gaseous FeF(CO)2, name: dicarbonylfluoroiron; r2SCAN-D4//ωB97X-D3(BJ) (remark: not checked against measurements; a ground state's spin is unsure); vertical ionization energy 8.51 eV; adiabatic ionization energy 8.18 eV; vertical electron affinity 1.77 eV; adiabatic electron affinity 2.32 eV
gaseous GaHCl⁻, singlet, anion of: chlorohydridogallium; ωB97X-D3(BJ); Ga-H distance 1.709 Å; Ga-Cl distance 2.393 Å; Cl-Ga-H angle 94 degrees